First-principles data

orthorhombic HfZrGe<sub>2</sub>Sb<sub>2</sub> (space group Imma) was studied in DFT-r2SCAN, where its density equals 8.700 g/cm3, its mean distance to the closest neighbouring atom equals 2.834 Å, its lattice parameter a equals 5.390 Å, its b-axis length equals 5.390 Å, its lattice constant c equals 17.30 Å and its average nearest-neighbor distance around Hf (CN = 9) equals 2.937 Å. Within DFT-r2SCAN, tetragonal Y<sub>2</sub>CuNi (space group P4/mmm) is found to have a density of 6.243 g/cm3, a mean distance to the closest neighbouring atom of 2.946 Å, a lattice parameter a of 3.413 Å, a lattice constant c of 6.853 Å and a mean distance between the copper site and the 8 closest atoms of 2.988 Å. hexagonal Au<sub>2</sub>B (space group P6<sub>3</sub>/mmc) was studied in DFT-r2SCAN, where its density equals 15.48 g/cm3, its mean distance to the closest neighbouring atom equals 2.287 Å, its lattice parameter a equals 3.152 Å, its lattice constant c equals 10.09 Å and its mean distance between the gold site and the 3 closest atoms equals 2.287 Å. Within r2SCAN+D3(BJ), Sb2Sc2SeS3Te2 (space group Cm) is found to have a density of 4.814 g/cm3, a mean distance to the closest neighbouring atom of 2.652 Å, a lattice parameter a of 19.21 Å, a b-axis length of 3.892 Å, a lattice constant c of 7.081 Å and an interaxial angle β in the conventional cell of 95.51 deg. cubic Na<sub>2</sub>Pt (space group Fm-3m) was studied in DFT-r2SCAN, where its density equals 5.287 g/cm3, its mean distance to the closest neighbouring atom equals 2.908 Å, its lattice parameter a equals 6.715 Å and its mean distance between the sodium site and the 4 closest atoms equals 2.908 Å. tetragonal AlLaZnIn<sub>2</sub> (space group I4mm) was studied in DFT-r2SCAN, where its density equals 6.573 g/cm3, its mean distance to the closest neighbouring atom equals 2.756 Å, its lattice parameter a equals 4.552 Å, its lattice constant c equals 11.24 Å and its mean radius of the first coordination shell around the aluminum site equals 2.423 Å. rhombohedral InAl<sub>3</sub>Sb<sub>2</sub>As<sub>2</sub> (space group R3m) was studied in DFT-r2SCAN, where its density equals 4.450 g/cm3, its mean distance to the closest neighbouring atom equals 2.539 Å, its lattice parameter a equals 4.268 Å, its lattice constant c equals 41.80 Å and its mean distance between the aluminum site and the 4 closest atoms equals 2.593 Å. orthorhombic NbSbS (space group Immm) was studied in DFT-r2SCAN, where its density equals 6.702 g/cm3, its mean distance to the closest neighbouring atom equals 2.592 Å, its lattice parameter a equals 3.591 Å, its b-axis length equals 5.494 Å, its lattice constant c equals 12.39 Å and its mean distance between the antimony site and the 6 closest atoms equals 2.836 Å. tetragonal HfAg<sub>5</sub> (space group P4/mmm) was studied in DFT-r2SCAN, where its density equals 11.06 g/cm3, its mean distance to the closest neighbouring atom equals 2.900 Å, its lattice parameter a equals 2.976 Å, its lattice constant c equals 12.17 Å and its mean distance between the hafnium site and the 12 closest atoms equals 2.989 Å. Within DFT-r2SCAN, tetragonal Ca<sub>2</sub>LaGaN (space group P4/mmm) is found to have a density of 4.223 g/cm3, a mean distance to the closest neighbouring atom of 2.648 Å, a lattice parameter a of 4.854 Å, a lattice constant c of 5.054 Å and a mean distance between the gallium site and the 12 closest atoms of 3.480 Å. cubic Hg<sub>4</sub>Se<sub>3</sub>S (space group P-43m) was studied in DFT-PBEsol, where its density equals 7.910 g/cm3, its mean distance to the closest neighbouring atom equals 2.600 Å, its lattice parameter a equals 6.081 Å, its average nearest-neighbor distance around Se (CN = 4) equals 2.656 Å and its average nearest-neighbor distance around S (CN = 4) equals 2.567 Å. trigonal SrTa<sub>2</sub>O<sub>6</sub> (space group P-31m) was studied in DFT-r2SCAN, where its density equals 6.947 g/cm3, its mean distance to the closest neighbouring atom equals 2.055 Å, its lattice parameter a equals 5.326 Å, its lattice constant c equals 5.309 Å and its smallest separation between any tantalum atom and another atom equals 1.992 Å.